Calculations on gaseous TiCl2(OtBu)⁻ (triplet, anion of: (tert-butoxo)dichlorotitanium) with ωB97X-D3(BJ) yield a centre-to-ligand Ti–Cl distance of 2.374 angstrom, an internuclear separation R(Ti–O) of 1.854 angstrom, an angle Cl-Ti-Cl of 113 ° and a θ_Cl-Ti-O of 123 °.